formula & space group & theory & result \\
\hline
SrCa2LaPt & P4/mmm & r2SCAN & field gradient Vzz (Pt) 39.8 ×10²¹ V/m²; field gradient's asymmetry (Pt) 0.00 \\
Ti2Nb2Ir & I4/mmm & r2SCAN & field gradient Vzz (Ir) -24.4 ×10²¹ V/m² \\
Nb2FeCoIr2Zn2 & P-4m2 & r2SCAN & field gradient Vzz (Co) -0.65 ×10²¹ V/m²; quadrupole coupling size (Co) 6.56 MHz; highest NQR line (Co) 1.38 MHz \\
Mn(SO4)2 & P-1 & r2SCAN+U+rVV10 & field gradient Vzz (Mn) -0.93 ×10²¹ V/m²; field gradient's asymmetry (Mn) 0.87; quadrupole coupling size (Mn) 7.45 MHz; highest NQR line (Mn) 2.01 MHz; field gradient Vzz (S) -5.20 ×10²¹ V/m²; field gradient's asymmetry (S) 0.31 \\
HfAu$_{4}$Zn$_{3}$ intermetallic & #123 & r2SCAN & field gradient Vzz (Hf) -5.28 ×10²¹ V/m²; quadrupole coupling size (Hf) 430 MHz; highest NQR line (Hf) 92.1 MHz; field gradient Vzz (Au) -3.32 ×10²¹ V/m²; field gradient's asymmetry (Au) 0.88 \\
gold hafnium nitride AuHfN & #59 & r2SCAN & field gradient Vzz (Au) 37.6 ×10²¹ V/m²; field gradient's asymmetry (Au) 0.16; quadrupole coupling size (Au) 497 MHz; highest NQR line (Au) 249 MHz; field gradient Vzz (Hf) 21.3 ×10²¹ V/m² \\
Sr$_{3}$AuZn intermetallic & #59 & r2SCAN & field gradient Vzz (Au) 14.3 ×10²¹ V/m²; field gradient's asymmetry (Au) 0.57; quadrupole coupling size (Au) 189 MHz; highest NQR line (Au) 99.4 MHz \\
Pt$_{2}$CoGa intermetallic & #139 & r2SCAN & field gradient Vzz (Pt) 13.9 ×10²¹ V/m²; field gradient's asymmetry (Pt) 0.00 \\
KHg2F7 & Cmmm & r2SCAN & field gradient Vzz (Hg) 11.2 ×10²¹ V/m²; field gradient's asymmetry (Hg) 0.43 \\
OsOBrCl & Imm2 & r2SCAN+rVV10 & field gradient Vzz (Os) -36.3 ×10²¹ V/m²; field gradient's asymmetry (Os) 0.19; quadrupole coupling size (Os) 755 MHz; highest NQR line (Os) 380 MHz \\
lanthanum gold gallium selenide La$_{2}$AuGaSe$_{5}$ & #36 & r2SCAN+rVV10 & field gradient Vzz (Au) 38.4 ×10²¹ V/m²; field gradient's asymmetry (Au) 0.26; quadrupole coupling size (Au) 508 MHz; highest NQR line (Au) 257 MHz \\
Au2NpBr6 & C2/c & r2SCAN+rVV10 & field gradient Vzz (Au) -31.4 ×10²¹ V/m²; field gradient's asymmetry (Au) 0.37; quadrupole coupling size (Au) 415 MHz; highest NQR line (Au) 212 MHz \\
Sc2IrAu & P4/mmm & r2SCAN & field gradient Vzz (Ir) 1.09 ×10²¹ V/m²; field gradient's asymmetry (Ir) 0.36 \\
Ag8Au2Zn3 & P-1 & r2SCAN & field gradient Vzz (Au) 8.18 ×10²¹ V/m²; field gradient's asymmetry (Au) 0.67; quadrupole coupling size (Au) 108 MHz; highest NQR line (Au) 58.0 MHz \\
Na5IrO6 & C2/m & r2SCAN & field gradient Vzz (Ir) 6.31 ×10²¹ V/m²; field gradient's asymmetry (Ir) 0.20; quadrupole coupling size (Ir) 124 MHz; highest NQR line (Ir) 62.6 MHz \\
Pt$_{2}$Zn$_{3}$ intermetallic & #43 & r2SCAN & field gradient Vzz (Pt) -13.9 ×10²¹ V/m²; field gradient's asymmetry (Pt) 0.24 \\
Nb$_{3}$Fe$_{8}$Pt intermetallic & #156 & r2SCAN & field gradient Vzz (Pt) -0.44 ×10²¹ V/m²; field gradient's asymmetry (Pt) 0.00 \\
Sr$_{2}$NiPt$_{2}$ intermetallic & #71 & r2SCAN & field gradient Vzz (Pt) -28.6 ×10²¹ V/m²; field gradient's asymmetry (Pt) 0.81 \\
lanthanum platinum aluminum silicide LaPtAl$_{2}$Si & #107 & r2SCAN & field gradient Vzz (Pt) -6.35 ×10²¹ V/m²; field gradient's asymmetry (Pt) 0.00 \\
La$_{6}$MgCu intermetallic & #139 & r2SCAN & field gradient Vzz (Mg) -0.62 ×10²¹ V/m²; quadrupole coupling size (Mg) 2.99 MHz; highest NQR line (Mg) 0.897 MHz; field gradient Vzz (Cu) -0.29 ×10²¹ V/m²; quadrupole coupling size (Cu) 1.56 MHz; highest NQR line (Cu) 0.779 MHz \\
Ti$_{4}$Pt$_{2}$In$_{5}$ intermetallic & #10 & r2SCAN & field gradient Vzz (Pt) -18.0 ×10²¹ V/m²; field gradient's asymmetry (Pt) 0.70 \\
Ti$_{5}$Pt$_{3}$ intermetallic & #193 & r2SCAN & field gradient Vzz (Pt) 9.09 ×10²¹ V/m²; field gradient's asymmetry (Pt) 0.14 \\
Li2HgSI2 & Cmc21 & r2SCAN+rVV10 & field gradient Vzz (Hg) -65.8 ×10²¹ V/m²; field gradient's asymmetry (Hg) 0.01 \\
Dy3Al2 & P42/mnm & r2SCAN & field gradient Vzz (Al) 1.36 ×10²¹ V/m²; field gradient's asymmetry (Al) 0.67; quadrupole coupling size (Al) 4.84 MHz; highest NQR line (Al) 1.35 MHz \\